DFT results

Task: estimate the PW91 result for SiIn (I-4m2).
Answer: mean density of states in a window of roughly ±0.2 eV centred on E_F 0.495 states/eV per atom and mean magnitude of the group velocity on the Fermi surface 10.06 10⁵ m/s

Q: What does r²SCAN give for ZrSnSe4 (P-4m2, No. 115)?
A: The mean density of states in a window of roughly ±0.2 eV centred on E_F is 0.151 states/eV per atom.